HSE06 on r²SCAN geometries run on InGaZnO4 in the amorphous state, O atom (bonded to 2 In and 2 Ga; 3.15 Å from the defect) at an O vacancy (charge 0; the missing O was bonded to 1 In, 1 Ga and 2 Zn; nearest metals Zn at 1.5 Å, Ga at 2.0 Å, Zn at 2.3 Å, In at 2.9 Å and Ga at 3.3 Å) (remark: such values missed their lab check; a learned potential made the glass) finished: oxygen-17 quadrupolar coupling C_Q = -2.11 MHz
LDA run on 3-monolayer-thick MoS2 film stacked AbA/BcB/AbA, site letters run upward through the stack, cations lowercase and anions uppercase (remark: not checked against measurements) finished: site-averaged electrostatic potential difference φ_2 − φ_1 (layers indexed bottom to top) = -66.0 mV, site-averaged electrostatic potential difference φ_3 − φ_2 (layers indexed bottom to top) = 66.0 mV